{"formula": "PtSr2", "sg": "R-3m, #166", "xc": "DFT-r2SCAN", "integrated solar absorptance A_sol of an optically flat surface [%]": 51, "LSPR quality factor −ε′/ε″ (λ = 633 nm)": 0.67, "reflectivity at 633 nm [%]": 60, "daylight transmittance at a film thickness of 10 nm [%]": 63}
{"formula": "BBeLa", "sg": "P-6m2, #187", "xc": "DFT-r2SCAN", "volume per atom [Å³/atom]": 17}
{"formula": "NiGa", "sg": "P6/mmm", "xc": "phonons alone in r2SCAN, at 300 K", "electron mean free path λ at 300 K (r2SCAN) [nm]": 16.8}
{"formula": "NaTa2Se4", "sg": "Imm2", "xc": "DFT-r2SCAN", "magnetization M [μ_B/atom]": 0.0}
{"formula": "Bi2Te", "sg": "P-3m1, #164", "xc": "DFT (LDA)", "volume per atom [Å³/atom]": 33}
{"formula": "Bi2O6Te", "sg": "Cmce, #64", "xc": "r2SCAN+D4", "magnetization M [μ_B/atom]": 0.0}
{"formula": "ZrNb7", "sg": "R-3m", "xc": "DFT-r2SCAN", "magnetization M [μ_B/atom]": 0.0}
{"formula": "Mg2Si2Sr", "sg": "I4/mmm, #139", "xc": "DFT-r2SCAN", "formation energy per atom [eV/atom]": -0.4}
{"formula": "F6FeLa", "sg": "P3, #143", "xc": "r2SCAN+U", "maximum magnetic moment on an individual atom [Bohr magnetons]": 4.07, "magnetisation μ0M [T]": 0.00, "energy change from FM to the most stable non-FM ordering [meV per magnetic atom]": -1}
{"formula": "orthorhombic perovskite yttrium indate", "xc": "DFT-r2SCAN", "mass density [g/cm3]": 6.47, "decomposition energy (negative if stable) [meV atom⁻¹]": 44, "atomisation energy per atom [eV/atom]": 5.83}
{"formula": "Ti5Tc2Zn", "sg": "P4/mmm", "xc": "DFT-r2SCAN", "mass density [g/cm3]": 6.65, "decomposition energy (negative if stable) [meV atom⁻¹]": 31, "atomisation energy per atom [eV/atom]": 5.04, "N(EF) [per eV per atom]": 0.91}
{"formula": "Pd2PoSn", "sg": "P-6m2, #187", "xc": "DFT-PBE", "magnetization M [μ_B/atom]": 0.0}
{"formula": "GeSr3Tl2", "sg": "Cmcm, #63", "xc": "DFT-PBE", "formation energy per atom [eV/atom]": -0.5}
{"formula": "Ru3SiZr2", "sg": "R-3m, #166", "xc": "DFT-r2SCAN", "volume per atom [Å³/atom]": 16}
{"formula": "NaSbSe2", "sg": "Pc, #7", "xc": "r2SCAN+rVV10", "mass density [g/cm3]": 4.61, "decomposition energy (negative if stable) [meV atom⁻¹]": 17, "atomisation energy per atom [eV/atom]": 3.07, "experiment": "NaSbSe2 (β, NaCl type, high-temperature modification, Fm-3m): density = 4.68 g/cm³ (directly measured, not X-ray density)"}
{"formula": "NaSb3O4I2", "sg": "P1", "xc": "G0W0 with spin-orbit coupling", "calculated band-gap energy [eV]": 3.6}